Calculated properties

PBEsol run on Ru2Al3 in I4/mmm, Ni on Al's site, the 4e Al site (remark: it's magnetic in only some functionals) finished: local magnetic moment of the Ni defect atom along the cell's = 0.00 μB